Computed values

When TiCoNi2 (P4/mmm, no. 123) is calculated with r²SCAN, the shear modulus G is 115 GPa and the Young's modulus E is 292 GPa.